Calculated properties

r2SCAN+rVV10 run on Sc₃SbO [Pm3̄m], (211) slab finished: surface energy = 1.10 J/m²
Boltzmann equation in r2SCAN run on calcium metagermanate wollastonite [P1̄] finished: share of the lattice thermal conductivity that is tunnelling between modes at 300 K by the Boltzmann equation in r2SCAN = 21.67 %, ratio of the best direction's lattice thermal conductivity to the worst's at 300 K by the Boltzmann equation in r2SCAN = 1.38, lattice thermal conductivity in its worst direction at 300 K by the Boltzmann equation in r2SCAN = 2.23 W/(m K), mean width of the phonons, as a share of their frequency, at 300 K by the Boltzmann equation in r2SCAN = 4.11 %, mean lattice thermal conductivity in r2SCAN at 300 K = 2.68 W/(m K)
r2SCAN+D4 run on Ga2SeS [P-3m1] finished: density = 4.50 g/cm³, energy above competing phases = 11 meV/atom
DFT-r2SCAN run on zircon-type ZrSiO₄ finished: net moment = 0.00 μB per atom
DFT-r2SCAN run on cerium osmium silicide (CeOs₂Si₂) [I4/mmm] finished: net moment = 0.20 μB per atom
r2SCAN+rVV10 run on Rb2HgAsI6 [Fm-3m] finished: bulk modulus = 23 GPa
DFT-r2SCAN run on scandium copper germanide (Sc₃Cu₄Ge₄) [Immm] finished: density = 6.52 g/cm³, cohesive energy = 4.54 eV/atom, states at Fermi level = 0.195 per eV per atom
DFT-r2SCAN run on lakargiite (calcium zirconate) finished: bulk modulus = 163 GPa [measured: bulk modulus 154 GPa]
r2SCAN+rVV10 run on RhSbS [P2₁3] finished: density = 7.71 g/cm³, energy above competing phases = -135 meV/atom, cohesive energy = 4.59 eV/atom [measured: density 7.79 g/cm³ (pyrite type, 298 K, ordered, X-ray density)]
DFT-PBEsol run on Sr5Hg2 [C2/c] finished: shear modulus = 6 GPa, Young's modulus = 17 GPa
r2SCAN with the gap of HSE06, with independent particles run on barium ruthenium oxide (BaRuO₄) [P2₁/c] finished: film's extinction coefficient k at 248 nm = 0.88, film's refractive index n at 248 nm = 2.36
DFT-r2SCAN run on molybdenum rhenium carbide (Mo₃Re₂C) [P4₁32], (221) slab finished: surface energy = 2.97 J/m²